## Na₂TiTeO₆ (No. 146)
DFT (PBE) results
calculated density: 4.07 g/cc
formation energy ΔE_cp relative to the most competing phases: -31 meV/atom
cohesion energy: 4.79 eV/atom

## Na₂Mn₄Cl₁₁ (No. 12)
r²SCAN+U results
calculated density: 2.68 g/cc
formation energy ΔE_cp relative to the most competing phases: 32 meV/atom
DOS at the Fermi level: 0.11 per eV per atom